{"formula": "NaLiHgTe2", "sg": "P-4m2, #115", "xc": "AM05", "V/N [Å3/atom]": 30}
{"formula": "KMgP", "sg": "P4/nmm", "xc": "PET-OMat-S (machine-learned potential)", "remark": "without LO-TO splitting", "ω_max(Γ) [cm^-1]": 336}